First-principles data

bare Pt(111), reaction Mo(CO)6 → Mo(CO)5* + CO*, 1.07 nm² cell, gas at 10 Pa by transition-state theory on r2SCAN+rVV10 (remark: this method missed its lab check on sticking probabilities; a lower, reacted state exists; its electronic state is in doubt) → activation energy for reaction out of the adsorbed state from the Arrhenius equation at 250 °C 0.07 eV, log10 of the first-order pre-exponential factor for reaction of the adsorbed species in s⁻¹ at 250 °C 12.8, decadic logarithm of the rate coefficient in s⁻¹ for reaction out of the adsorbed state at 250 °C 12.1, base-10 logarithm of the reverse rate coefficient in s⁻¹ at 250 °C 2.0, decadic logarithm of the reaction probability per incident molecule at 250 °C 0.0
Zr segregant at the O-terminated Cu(111)/SiO₂(0001) coincidence interface (SiO₂ as α-quartz), interfacial solute density of one atom per 0.66 nm², 4:1 surface cells in coincidence at 0°, SiO₂ side strained by 2.8% and 2.8% by RPBE (remark: the same calculation in r2SCAN missed its lab check; an idealized interface, with no sites tried inside the SiO2; the fracture surfaces are metastable; the conductor would break within itself first; the bare oxygen-rich face may have a lower form) → solute-induced change in the work of separation per solute atom in the Rice-Wang model, solute on the Cu side after fracture (negative = embrittling) 3.52 eV
gaseous Mn(OAc)2, name: bis(acetato)manganese by binary-encounter-Bethe (BEB) theory on Hartree-Fock orbitals with an ωB97M-V threshold (remark: not checked against measurements; Hartree-Fock's electronic state may differ from DFT's) → total electron-impact ionization cross section Q_ion(10 eV) 0.0176 Å², total electron-impact ionization cross section Q_ion(12 eV) 0.161 Å², total electron-impact ionization cross section Q_ion(15 eV) 0.928 Å², total electron-impact ionization cross section Q_ion(20 eV) 3.63 Å², total electron-impact ionization cross section Q_ion(30 eV) 8.78 Å², total electron-impact ionization cross section Q_ion(50 eV) 13.9 Å²
Si vacancy with added 2 H near the interface of SiO2 on the polar faces of 4H-SiC, d = 3.2 Å into 4H-SiC, interface 1: SiO₂/Si-face 4H-SiC(0001) by DFT-HSE06 (remark: one site in one model) → M_tot (spin) for charge state -1 1 μB, highest Hirshfeld atomic spin density, on C, q = -1 0.56 μB